DFT results

rhombohedral MgZnSnSiO6 (space group R3, No. 146) by PBE+D3(BJ) (remark: doubtful: it includes the strain energy of another functional's geometry) => energy of mixing from MgZnSn2O6 and MgZnSi2O6 in the R3 structure 32.89 meV/atom